* HfC [No. 225], H_{i} diffusion, tunneling neglected: r²SCAN+rVV10 + harmonic transition-state theory on rescaled r²SCAN geometries and vibrations (remark: not checked against measurements; most of the impurity would be trapped at vacancies, so a measured diffusivity would be lower) log10 of the diffusivity in m²/s (100 °C) -14.8, log10 of the diffusivity in m²/s (400 °C) -11.3, log10 of the diffusivity in m²/s (800 °C) -9.6, activation energy of diffusion (Arrhenius slope at 400 °C) 0.59 eV, log10 of the diffusion prefactor D0 in m²/s (400 °C) -6.9
* AuAl2 [Fm-3m], Cl migration by the interstitial mechanism: RPBE + harmonic transition-state theory on rescaled r²SCAN geometries and vibrations (remark: not checked against measurements; the barrier differs much at the rougher settings that chose the path; most of the impurity would be trapped at vacancies, so a measured diffusivity would be lower; reaching this path from the most stable site may cost more) log10 of the diffusivity in m²/s (100 °C) -9.7, log10 of the diffusivity in m²/s (400 °C) -8.8, log10 of the diffusivity in m²/s (800 °C) -8.4, activation energy of diffusion (Arrhenius slope at 400 °C) 0.14 eV, log10 of the diffusion prefactor D0 in m²/s (400 °C) -7.8
* TiSi2 [No. 70], O_{i} diffusion, a shortest and c longest, fastest direction ∥ [100]: r²SCAN + harmonic transition-state theory (remark: not checked against measurements; reaching this path from the most stable site may cost more) log10 of the diffusivity in m²/s (100 °C) -13.6, log10 of the diffusivity in m²/s (400 °C) -10.5, log10 of the diffusivity in m²/s (800 °C) -9.0, activation energy of diffusion (Arrhenius slope at 400 °C) 0.51 eV, log10 of the diffusion prefactor D0 in m²/s (400 °C) -6.6
* Ir [No. 225], Br_{i} diffusion: PBEsol + harmonic transition-state theory on rescaled r²SCAN geometries and vibrations (remark: not checked against measurements; the small cell strains the interstitial, raising its energy; the small cell strains the saddle, raising its energy; most of the impurity would be trapped at vacancies, so a measured diffusivity would be lower) log10 of the diffusivity in m²/s (100 °C) -23.1, log10 of the diffusivity in m²/s (400 °C) -15.4, log10 of the diffusivity in m²/s (800 °C) -11.9, activation energy of diffusion (Arrhenius slope at 400 °C) 1.28 eV, log10 of the diffusion prefactor D0 in m²/s (400 °C) -5.9
* an extra F atom in amorphous Ta2N, mean over cells, no tunneling: PBEsol + harmonic transition-state theory on rescaled r²SCAN geometries and vibrations (remark: not checked against measurements; a cell of the glass isn't fully settled; a most stable site has a host atom moved to another place, and a lower one may have been missed; for H in metallic glasses such barriers are mostly above the measured ones; a learned potential made the glass; may be off by several orders of magnitude) log10 of the diffusivity in m²/s (25 °C) -55.1, log10 of the diffusivity in m²/s (100 °C) -45.4, log10 of the diffusivity in m²/s (400 °C) -28.2
* NiSi [No. 62], S_{i} diffusion, at rest S takes a site of Ni and pushes that atom out, in the slowest direction, along [100]: r²SCAN + harmonic transition-state theory (remark: not checked against measurements; the small cell strains the saddle, raising its energy; the barrier within one plane is at rougher settings; one saddle of the network is mostly a move of host atoms, with an assumed prefactor; an unconverged hop may be higher; a lower path may have been missed; most of the impurity would be trapped at vacancies, so a measured diffusivity would be lower) log10 of the diffusivity in m²/s (100 °C) -27.5, log10 of the diffusivity in m²/s (400 °C) -18.2, log10 of the diffusivity in m²/s (800 °C) -14.0, activation energy of diffusion (Arrhenius slope at 400 °C) 1.53 eV, log10 of the diffusion prefactor D0 in m²/s (400 °C) -6.8
* CuAl2 [I4/mcm], B migration by the interstitial mechanism, in the slowest direction, within the (001) plane: RPBE + harmonic transition-state theory on rescaled r²SCAN geometries and vibrations (remark: not checked against measurements) log10 of the diffusivity in m²/s (100 °C) -26.4, log10 of the diffusivity in m²/s (400 °C) -17.5, log10 of the diffusivity in m²/s (800 °C) -13.3, activation energy of diffusion (Arrhenius slope at 400 °C) 1.48 eV, log10 of the diffusion prefactor D0 in m²/s (400 °C) -6.4
* RhAl [Pm-3m], O migration by the interstitial mechanism: RPBE + harmonic transition-state theory on rescaled r²SCAN geometries and vibrations (remark: not checked against measurements; most of the impurity would be trapped at vacancies, so a measured diffusivity would be lower) log10 of the diffusivity in m²/s (100 °C) -10.9, log10 of the diffusivity in m²/s (400 °C) -8.9, log10 of the diffusivity in m²/s (800 °C) -8.1, activation energy of diffusion (Arrhenius slope at 400 °C) 0.32 eV, log10 of the diffusion prefactor D0 in m²/s (400 °C) -6.6
* TiAl [No. 123], H_{i} diffusion, along [001], the slowest diffusion direction, tunneling neglected: RPBE + harmonic transition-state theory on rescaled r²SCAN geometries and vibrations (remark: not checked against measurements; run without spin, though r2SCAN would give the crystal moments) log10 of the diffusivity in m²/s (100 °C) -16.1, log10 of the diffusivity in m²/s (400 °C) -11.3, log10 of the diffusivity in m²/s (800 °C) -9.2, activation energy of diffusion (Arrhenius slope at 400 °C) 0.78 eV, log10 of the diffusion prefactor D0 in m²/s (400 °C) -5.5
* V2AlC [No. 194], H_{i} diffusion, tunnelling ignored, direction of most rapid transport, along the (001) planes: RPBE + harmonic transition-state theory on rescaled r²SCAN geometries and vibrations (remark: not checked against measurements) log10 of the diffusivity in m²/s (100 °C) -11.9, log10 of the diffusivity in m²/s (400 °C) -9.4, log10 of the diffusivity in m²/s (800 °C) -8.3, activation energy of diffusion (Arrhenius slope at 400 °C) 0.41 eV, log10 of the diffusion prefactor D0 in m²/s (400 °C) -6.3
* Ru [No. 194], Cl_{i} diffusion, slowest diffusion direction, almost isotropic: r²SCAN + harmonic transition-state theory (remark: not checked against measurements; the small cell strains the interstitial, raising its energy; the small cell strains the saddle, raising its energy; most of the impurity would be trapped at vacancies, so a measured diffusivity would be lower) log10 of the diffusivity in m²/s (100 °C) -18.4, log10 of the diffusivity in m²/s (400 °C) -13.1, log10 of the diffusivity in m²/s (800 °C) -10.6, activation energy of diffusion (Arrhenius slope at 400 °C) 0.87 eV, log10 of the diffusion prefactor D0 in m²/s (400 °C) -6.5
* Ti2N [No. 136], O_{i} diffusion, parallel to [001], where diffusion is fastest: PBEsol + harmonic transition-state theory on rescaled r²SCAN geometries and vibrations (remark: not checked against measurements; one saddle of the network is mostly a move of host atoms, with an assumed prefactor) log10 of the diffusivity in m²/s (100 °C) -14.4, log10 of the diffusivity in m²/s (400 °C) -11.0, log10 of the diffusivity in m²/s (800 °C) -9.4, activation energy of diffusion (Arrhenius slope at 400 °C) 0.56 eV, log10 of the diffusion prefactor D0 in m²/s (400 °C) -6.8
* Ta2AlC [No. 194], H_{i} diffusion, tunnelling ignored, direction of most rapid transport, along the (001) planes: PBEsol + harmonic transition-state theory on rescaled r²SCAN geometries and vibrations (remark: not checked against measurements) log10 of the diffusivity in m²/s (100 °C) -13.4, log10 of the diffusivity in m²/s (400 °C) -10.2, log10 of the diffusivity in m²/s (800 °C) -8.8, activation energy of diffusion (Arrhenius slope at 400 °C) 0.52 eV, log10 of the diffusion prefactor D0 in m²/s (400 °C) -6.3
* Ti [No. 194], F_{i} diffusion, slowest diffusion direction, almost isotropic: r²SCAN + harmonic transition-state theory (remark: not checked against measurements) log10 of the diffusivity in m²/s (100 °C) -26.7, log10 of the diffusivity in m²/s (400 °C) -17.6, log10 of the diffusivity in m²/s (800 °C) -13.3, activation energy of diffusion (Arrhenius slope at 400 °C) 1.53 eV, log10 of the diffusion prefactor D0 in m²/s (400 °C) -6.1
* IrO2 [No. 136], F_{i} diffusion, parallel to [001], where diffusion is fastest: PBEsol + harmonic transition-state theory on rescaled r²SCAN geometries and vibrations (remark: not checked against measurements; most of the impurity would be trapped at vacancies, so a measured diffusivity would be lower) log10 of the diffusivity in m²/s (100 °C) -10.4, log10 of the diffusivity in m²/s (400 °C) -8.5, log10 of the diffusivity in m²/s (800 °C) -7.6, activation energy of diffusion (Arrhenius slope at 400 °C) 0.31 eV, log10 of the diffusion prefactor D0 in m²/s (400 °C) -6.2
* WC [P-6m2], O migration by the interstitial mechanism, in the fastest direction, along [001]: r²SCAN+rVV10 + harmonic transition-state theory on rescaled r²SCAN geometries and vibrations (remark: not checked against measurements; a lower path may have been missed; most of the impurity would be trapped at vacancies, so a measured diffusivity would be lower) log10 of the diffusivity in m²/s (100 °C) -44.3, log10 of the diffusivity in m²/s (400 °C) -27.0, log10 of the diffusivity in m²/s (800 °C) -18.9, activation energy of diffusion (Arrhenius slope at 400 °C) 2.89 eV, log10 of the diffusion prefactor D0 in m²/s (400 °C) -5.3
* TiAlN2 [No. 141], F_{i} diffusion, F on the N site with that atom kicked out in the ground state, along the fastest diffusion direction, [001]: PBEsol + harmonic transition-state theory on rescaled r²SCAN geometries and vibrations (remark: not checked against measurements; most of the impurity would be trapped at vacancies, so a measured diffusivity would be lower; reaching this path from the most stable site may cost more) log10 of the diffusivity in m²/s (100 °C) -23.1, log10 of the diffusivity in m²/s (400 °C) -16.2, log10 of the diffusivity in m²/s (800 °C) -12.9, activation energy of diffusion (Arrhenius slope at 400 °C) 1.15 eV, log10 of the diffusion prefactor D0 in m²/s (400 °C) -7.5
* IrAl [No. 221], F_{i} diffusion: PBEsol + harmonic transition-state theory on rescaled r²SCAN geometries and vibrations (remark: not checked against measurements; the real crystal is probably full of vacancies, unlike this ideal one; most of the impurity would be trapped at vacancies, so a measured diffusivity would be lower) log10 of the diffusivity in m²/s (100 °C) -11.7, log10 of the diffusivity in m²/s (400 °C) -9.6, log10 of the diffusivity in m²/s (800 °C) -8.6, activation energy of diffusion (Arrhenius slope at 400 °C) 0.35 eV, log10 of the diffusion prefactor D0 in m²/s (400 °C) -7.0
* NiAl [No. 221], H_{i} diffusion, tunneling neglected: PBEsol + harmonic transition-state theory on rescaled r²SCAN geometries and vibrations (remark: not checked against measurements) log10 of the diffusivity in m²/s (100 °C) -14.1, log10 of the diffusivity in m²/s (400 °C) -10.6, log10 of the diffusivity in m²/s (800 °C) -9.0, activation energy of diffusion (Arrhenius slope at 400 °C) 0.58 eV, log10 of the diffusion prefactor D0 in m²/s (400 °C) -6.2
* TiN [Fm-3m], F migration by the interstitial mechanism: PBEsol + harmonic transition-state theory on rescaled r²SCAN geometries and vibrations (remark: not checked against measurements; most of the impurity would be trapped at vacancies, so a measured diffusivity would be lower) log10 of the diffusivity in m²/s (100 °C) -21.7, log10 of the diffusivity in m²/s (400 °C) -14.7, log10 of the diffusivity in m²/s (800 °C) -11.4, activation energy of diffusion (Arrhenius slope at 400 °C) 1.17 eV, log10 of the diffusion prefactor D0 in m²/s (400 °C) -5.9
* TiAl3 [No. 139], F_{i} diffusion, highest-D direction, (001) in-plane: PBEsol + harmonic transition-state theory on rescaled r²SCAN geometries and vibrations (remark: not checked against measurements) log10 of the diffusivity in m²/s (100 °C) -9.5, log10 of the diffusivity in m²/s (400 °C) -8.3, log10 of the diffusivity in m²/s (800 °C) -7.8, activation energy of diffusion (Arrhenius slope at 400 °C) 0.20 eV, log10 of the diffusion prefactor D0 in m²/s (400 °C) -6.9
* Zr [No. 194], N_{i} diffusion, slowest diffusion direction, almost isotropic: PBEsol + harmonic transition-state theory on rescaled r²SCAN geometries and vibrations (remark: the same calculation in r2SCAN missed its lab check on diffusivities) log10 of the diffusivity in m²/s (100 °C) -39.3, log10 of the diffusivity in m²/s (400 °C) -24.4, log10 of the diffusivity in m²/s (800 °C) -17.6, activation energy of diffusion (Arrhenius slope at 400 °C) 2.46 eV, log10 of the diffusion prefactor D0 in m²/s (400 °C) -6.0
* Ni [No. 225], H_{i} diffusion, ferromagnetic phase, over-barrier hopping only: r²SCAN + harmonic transition-state theory on rescaled RPBE geometries and vibrations (remark: the same calculation in RPBE missed its lab check on activation energies; this functional tends to overestimate metals' moments) log10 of the diffusivity in m²/s (100 °C) -12.4, log10 of the diffusivity in m²/s (400 °C) -9.7, log10 of the diffusivity in m²/s (800 °C) -8.4, activation energy of diffusion (Arrhenius slope at 400 °C) 0.45 eV, log10 of the diffusion prefactor D0 in m²/s (400 °C) -6.3
* TaN [No. 187], He_{i} diffusion, parallel to [001], where diffusion is fastest: r²SCAN + harmonic transition-state theory (remark: not checked against measurements; most of the impurity would be trapped at vacancies, so a measured diffusivity would be lower) log10 of the diffusivity in m²/s (100 °C) -20.0, log10 of the diffusivity in m²/s (400 °C) -13.8, log10 of the diffusivity in m²/s (800 °C) -10.8, activation energy of diffusion (Arrhenius slope at 400 °C) 1.04 eV, log10 of the diffusion prefactor D0 in m²/s (400 °C) -6.0
* Rh [No. 225], B_{i} diffusion: r²SCAN+rVV10 + harmonic transition-state theory on rescaled r²SCAN geometries and vibrations (remark: the same calculation in r2SCAN missed its lab check on diffusivities) log10 of the diffusivity in m²/s (100 °C) -36.8, log10 of the diffusivity in m²/s (400 °C) -23.3, log10 of the diffusivity in m²/s (800 °C) -17.1, activation energy of diffusion (Arrhenius slope at 400 °C) 2.24 eV, log10 of the diffusion prefactor D0 in m²/s (400 °C) -6.6
* Ti2AlC [No. 194], B_{i} diffusion, highest-D direction, (001) in-plane: r²SCAN + harmonic transition-state theory (remark: not checked against measurements) log10 of the diffusivity in m²/s (100 °C) -21.0, log10 of the diffusivity in m²/s (400 °C) -14.4, log10 of the diffusivity in m²/s (800 °C) -11.3, activation energy of diffusion (Arrhenius slope at 400 °C) 1.10 eV, log10 of the diffusion prefactor D0 in m²/s (400 °C) -6.1
* Mo [Im-3m], P migration by the interstitial mechanism: RPBE + harmonic transition-state theory on rescaled r²SCAN geometries and vibrations (remark: not checked against measurements; the barrier differs much at the rougher settings that chose the path; most of the impurity would be trapped at vacancies, so a measured diffusivity would be lower) log10 of the diffusivity in m²/s (100 °C) -10.9, log10 of the diffusivity in m²/s (400 °C) -9.3, log10 of the diffusivity in m²/s (800 °C) -8.6, activation energy of diffusion (Arrhenius slope at 400 °C) 0.27 eV, log10 of the diffusion prefactor D0 in m²/s (400 °C) -7.3
* NbAl3 [No. 139], H_{i} diffusion, along [001], the slowest diffusion direction, tunneling neglected: r²SCAN+rVV10 + harmonic transition-state theory on rescaled r²SCAN geometries and vibrations (remark: not checked against measurements) log10 of the diffusivity in m²/s (100 °C) -19.1, log10 of the diffusivity in m²/s (400 °C) -12.8, log10 of the diffusivity in m²/s (800 °C) -9.9, activation energy of diffusion (Arrhenius slope at 400 °C) 1.05 eV, log10 of the diffusion prefactor D0 in m²/s (400 °C) -5.0
* Ti5Si3 [No. 193], O_{i} diffusion, slowest diffusion direction, parallel to the (001) plane: RPBE + harmonic transition-state theory on rescaled r²SCAN geometries and vibrations (remark: not checked against measurements) log10 of the diffusivity in m²/s (100 °C) -64.2, log10 of the diffusivity in m²/s (400 °C) -38.0, log10 of the diffusivity in m²/s (800 °C) -25.9, activation energy of diffusion (Arrhenius slope at 400 °C) 4.34 eV, log10 of the diffusion prefactor D0 in m²/s (400 °C) -5.5
* one additional Cl atom incorporated in an amorphous Ta2N matrix, neglecting quantum-mechanical tunneling, mean for the set of cells: PBEsol + harmonic transition-state theory on rescaled r²SCAN geometries and vibrations (remark: not checked against measurements; the glass itself settled at a site, which makes this unsure; a saddle's energy may be too low, if the glass itself settled; a most stable site has a host atom moved to another place, and a lower one may have been missed; an unconverged hop may be higher; a cell of the glass isn't fully settled; for H in metallic glasses such barriers are mostly above the measured ones; a learned potential made the glass; may be off by several orders of magnitude) log10 of the diffusivity in m²/s (25 °C) -63.7, log10 of the diffusivity in m²/s (100 °C) -52.3, log10 of the diffusivity in m²/s (400 °C) -32.2
* Cu [Fm-3m], Ar migration by the interstitial mechanism, at rest Ar takes a site of Cu and pushes that atom out: r²SCAN + harmonic transition-state theory (remark: not checked against measurements; the small cell strains the interstitial, raising its energy; the small cell strains the saddle, raising its energy; most of the impurity would be trapped at vacancies, so a measured diffusivity would be lower; reaching this path from the most stable site may cost more) log10 of the diffusivity in m²/s (100 °C) -13.8, log10 of the diffusivity in m²/s (400 °C) -11.0, log10 of the diffusivity in m²/s (800 °C) -9.6, activation energy of diffusion (Arrhenius slope at 400 °C) 0.49 eV, log10 of the diffusion prefactor D0 in m²/s (400 °C) -7.3
* Ru2Al3 [No. 139], F_{i} diffusion, along [001], the slowest diffusion direction: RPBE + harmonic transition-state theory on rescaled r²SCAN geometries and vibrations (remark: not checked against measurements; the barrier differs much at the rougher settings that chose the path; most of the impurity would be trapped at vacancies, so a measured diffusivity would be lower) log10 of the diffusivity in m²/s (100 °C) -34.7, log10 of the diffusivity in m²/s (400 °C) -22.3, log10 of the diffusivity in m²/s (800 °C) -16.5, activation energy of diffusion (Arrhenius slope at 400 °C) 2.07 eV, log10 of the diffusion prefactor D0 in m²/s (400 °C) -6.8